Simulation summary

Formula, Symmetry, Case, Functional, Remark, Result
HgAgS, "C2/m, no. 12", -, r2SCAN, doubtful: two programs disagree under PBEsol, average nearest-neighbor distance 2.403 Å
Ba3LaO4, Pmn21, "(110) surface, 11.5 Å film", r2SCAN, -, average nearest-neighbor distance 2.426 Å; z_max − z_min of the slab's atomic positions 10.80 Å; shortest interatomic distance d_min 2.250 Å
ordered Cd0.5Zn0.5Te (110) surface, "Pmc21, no. 26", t_film = 3.8 Å, HSE06, -, average nearest-neighbor distance 2.639 Å; z_max − z_min of the slab's atomic positions 2.083 Å; shortest interatomic distance d_min 2.593 Å
Ni2TiHf2 (001) surface, "Immm, no. 71", t_film = 8.4 Å, r2SCAN, -, average nearest-neighbor distance 2.475 Å; z_max − z_min of the slab's atomic positions 7.097 Å; shortest interatomic distance d_min 2.372 Å
AgAuLa2Mg4 (110) surface, "Amm2, no. 38", t_film = 9.9 Å, r2SCAN, -, average nearest-neighbor distance 2.847 Å; z_max − z_min of the slab's atomic positions 9.355 Å; shortest interatomic distance d_min 2.711 Å
V5Ti (110) surface, "C2/m, no. 12", t_film = 10.9 Å, r2SCAN, -, average nearest-neighbor distance 2.418 Å; z_max − z_min of the slab's atomic positions 9.247 Å; shortest interatomic distance d_min 2.305 Å
VSiTe, P4/nmm, "sheet, 2 layers", r2SCAN+D3(BJ), -, average nearest-neighbor distance 2.569 Å; thickness t measured between outermost atomic centres 15.97 Å; average layer spacing d_avg 9.604 Å
Ag2BaSiS2Te2 (100) surface, "C2, no. 5", t_film = 17.8 Å, r2SCAN, -, average nearest-neighbor distance 2.500 Å; z_max − z_min of the slab's atomic positions 18.07 Å; shortest interatomic distance d_min 2.112 Å
ZnMgSr, -, "(001) surface slab, around 8 Å in thickness, indices relative to the ordered structure's axes, outermost Sr exchanged for Ca", PBEsol, -, average nearest-neighbor distance 2.997 Å; thickness t measured between outermost atomic centres 5.007 Å; first-neighbor distance from a substitutional site to the film's host atoms 3.292 Å
Ga3In3SeTe5, "Cm, no. 8", "atomically thin sheet, 2-layer", HSE06+D3, -, average nearest-neighbor distance 2.627 Å; thickness t measured between outermost atomic centres 13.36 Å; average layer spacing d_avg 7.738 Å
Ag4Au, -, "(001) surface slab, roughly 10 Å in thickness, a {100} face of the cubic parent, outermost silver substituted with lithium", PBEsol, -, average nearest-neighbor distance 2.718 Å; first-neighbor distance from a substitutional site to the film's host atoms 2.685 Å
InScSe2 (11-20) surface, "R3m, no. 160", t_film = 9.6 Å, HSE06, -, average nearest-neighbor distance 2.673 Å; z_max − z_min of the slab's atomic positions 8.429 Å; shortest interatomic distance d_min 2.550 Å
SnLa4Se3 (100) surface, "I4/mmm, no. 139", t_film = 9.2 Å, r2SCAN, -, average nearest-neighbor distance 3.038 Å; z_max − z_min of the slab's atomic positions 6.597 Å; shortest interatomic distance d_min 2.929 Å
Pd3Ca2 (100) surface, "P4/mbm, no. 127", t_film = 14.0 Å, r2SCAN, -, average nearest-neighbor distance 2.772 Å; z_max − z_min of the slab's atomic positions 13.45 Å; shortest interatomic distance d_min 2.620 Å
dinickel silicide (010) surface, "Pmmn, no. 59", t_film = 3.8 Å, r2SCAN, -, average nearest-neighbor distance 2.293 Å; z_max − z_min of the slab's atomic positions 2.146 Å; shortest interatomic distance d_min 2.288 Å
CsCl-type RuHf (110) surface, -, t_film = 9.1 Å, r2SCAN, -, average nearest-neighbor distance 2.718 Å; z_max − z_min of the slab's atomic positions 6.826 Å; shortest interatomic distance d_min 2.653 Å
Ag3Pt2 (110) surface, "P42/m, no. 84", t_film = 8.9 Å, r2SCAN, -, average nearest-neighbor distance 2.720 Å; z_max − z_min of the slab's atomic positions 7.833 Å; shortest interatomic distance d_min 2.629 Å
V2In2O7 (110) surface, "C2/m, no. 12", t_film = 10.3 Å, PBEsol, -, average nearest-neighbor distance 1.783 Å; z_max − z_min of the slab's atomic positions 9.954 Å; shortest interatomic distance d_min 1.648 Å
Cu2Co (001) surface, "I4/mmm, no. 139", t_film = 16.5 Å, PBEsol, -, average nearest-neighbor distance 2.452 Å; z_max − z_min of the slab's atomic positions 14.58 Å; shortest interatomic distance d_min 2.452 Å
InAg2Sr2 (100) surface, "P4/mbm, no. 127", t_film = 8.1 Å, r2SCAN, -, average nearest-neighbor distance 3.005 Å; z_max − z_min of the slab's atomic positions 6.726 Å; shortest interatomic distance d_min 2.815 Å
NbSrO3 (11-20) surface, "R-3c, no. 167", t_film = 8.5 Å, r2SCAN, -, average nearest-neighbor distance 2.076 Å; z_max − z_min of the slab's atomic positions 7.645 Å; shortest interatomic distance d_min 1.873 Å
Zn2Au2LaMg (10-10) surface, "P-3m1, no. 164", t_film = 3.9 Å, r2SCAN, -, average nearest-neighbor distance 2.735 Å; z_max − z_min of the slab's atomic positions 2.942 Å; shortest interatomic distance d_min 2.571 Å
SmCu2In, Fm-3m, "(110) surface, 4.7 Å film", PBEsol, not the ground state, average nearest-neighbor distance 2.659 Å; z_max − z_min of the slab's atomic positions 3.295 Å; shortest interatomic distance d_min 2.556 Å
lithium tungsten oxide(IV), -, "(100) slab, t_film = 9.8 Å", HSE06, -, average nearest-neighbor distance 1.844 Å; z_max − z_min of the slab's atomic positions 7.996 Å; shortest interatomic distance d_min 1.782 Å